According to r²SCAN, α-tungsten trioxide (P4/nmm, No. 129) has a bulk modulus K of 177 GPa. Measurements on WO3 (P21/c) find a bulk modulus of 27 GPa. According to SevenNet-l3i5+D3(BJ) (machine-learned potential), Cd2Hg2ZnS5 (I-4m2) has an elastic stiffness coefficient c44 of 19.92 GPa, a polycrystalline Poisson's ratio ν (Hill average) of 0.392, a longitudinal acoustic velocity (polycrystalline average) of 3.676 km/s, a transverse wave speed cT in a polycrystalline solid of 1.551 km/s and a ΘD (elastic) of 180.3 K. At the LDA level, the (11-20) AlB2-type chromium diboride surface (5.9 Å thick) shows a magnetic moment per atom of 0.11 Bohr magnetons per atom. At the GGA-PBEsol level, In substituting for Zn in ZnTiSiO5 (Cc) (1 in 4) shows a net spin magnetisation per cell of 0.926 Bohr magnetons and a largest on-site spin moment of 0.253 Bohr magnetons.